ωB97X-D3(BJ) gives gaseous W(OC6H5)Cl4 a dipole moment of 4.75 D.

ωB97M-V without VV10//ωB97X-D3(BJ) gives gaseous SeHEt (name: ethylhydridoselenium) a dipole moment of 1.48 D.

scalar-relativistic r²SCAN gives an isolated system of one neutral carbon atom and one neutral lead atom (μ < 0 if Pb is δ−, lowest-energy electronic solution found) a dipole moment (1.1 Å apart) of 1.46 D, a dipole moment (1.2 Å apart) of 1.90 D, a dipole moment (1.3 Å apart) of 2.20 D, a dipole moment (1.4 Å apart) of 2.43 D, a dipole moment (1.5 Å apart) of 2.61 D and a dipole moment (1.6 Å apart) of 2.78 D.

ωB97M-V without VV10//ωB97X-D3(BJ) predicts that gaseous LuCl2 (name: lutetium dichloride) has a dipole moment of 2.52 D.